First-principles data

(21-31)-oriented rhombohedral Mo6NaSe8 surface [R-3]
functional: r²SCAN
surface energy σ: 0.42 J/m²

L12 YPd3 [Pm-3m], (111) surface
functional: GGA-PBEsol
surface energy σ: 1.60 J/m²

monoclinic SiBr2Cl2 (dibromodichlorosilane) [C2/c], (30-2) facet
functional: r²SCAN+rVV10
surface energy σ: 0.10 J/m²

(20-21)-oriented hexagonal Ca3Cu8Sn4 surface [P63mc]
functional: r²SCAN
surface energy σ: 1.06 J/m²

cubic UB12 (uranium dodecaboride) [Fm-3m], (110) facet
functional: r²SCAN+rVV10
surface energy σ: 3.62 J/m²

Y2Zr2O7 [Fd-3m], (110) surface
functional: r²SCAN+rVV10
surface energy σ: 1.54 J/m²

Mn3WO6 [R-3], (01-12) surface
functional: r²SCAN
surface energy σ: 0.92 J/m²

(001)-oriented tetragonal Cu2PtSc surface [P4/mmm]
functional: r²SCAN
surface energy σ: 1.24 J/m²

(01-12)-oriented rhombohedral Cu3IrMg2 surface [R-3m]
functional: GGA-PBEsol
surface energy σ: 1.62 J/m²

KBa7Sr8O16 [C2/m], (112) surface
functional: r²SCAN
surface energy σ: 0.66 J/m²

(201)-oriented tetragonal GeO4Ti surface [P-421m]
functional: r²SCAN+rVV10
surface energy σ: 1.33 J/m²

(11-20)-oriented rhombohedral Al3MnPd4 surface [R-3m]
functional: r²SCAN
surface energy σ: 1.39 J/m²

monoclinic SrMgF4 (strontium magnesium fluoride) [P21], (100) facet
functional: r²SCAN
surface energy σ: 0.45 J/m²

(301)-oriented tetragonal CaGa2Pt4 surface [P42/mnm]
functional: GGA-PBEsol
surface energy σ: 1.54 J/m²

(111)-oriented triclinic Ag16Cu8O32P7Rh surface [P1]
functional: r²SCAN
remark: perhaps lowered by a distortion
surface energy σ: 0.54 J/m²

(30-31)-oriented hexagonal BaPd5 surface [P6/mmm]
functional: r²SCAN
surface energy σ: 1.25 J/m²

(112)-oriented tetragonal AgIn7Rb2 surface [P-4m2]
functional: r²SCAN
surface energy σ: 0.47 J/m²

(310)-oriented tetragonal V4Zn5 surface [I4/mmm]
functional: r²SCAN
surface energy σ: 1.93 J/m²

(011)-oriented orthorhombic AlFeTb surface [Amm2]
functional: r²SCAN
surface energy σ: 1.34 J/m²

(10-10)-oriented hexagonal BGe3Zr5 surface [P63/mcm]
functional: r²SCAN
surface energy σ: 1.65 J/m²

Fe13Ni3 [Amm2], (122) surface
functional: r²SCAN
surface energy σ: 2.60 J/m²

Ba2TiSi2O8 [P4bm], (201) surface
functional: r²SCAN
remark: may be polar
surface energy σ: 1.03 J/m²

(011)-oriented monoclinic AgP3Se6 surface [C2]
functional: r²SCAN+D4
surface energy σ: 0.23 J/m²

CuInSn3S8 [R3m], (10-11) surface
functional: r²SCAN+rVV10
remark: may be polar
surface energy σ: 0.59 J/m²